First-principles data

With DFT-PBEsol, we obtain for monoclinic Cu$_{4}$BiAs$_{3}$S$_{4}$ (space group Pm, monoclinic) ((001) biaxial strain, ε = +0.8%) a distance from arsenic to the furthest atom in its first coordination sphere of 2.555 Å and a relative change in the (001) interplanar spacing of -0.736 %.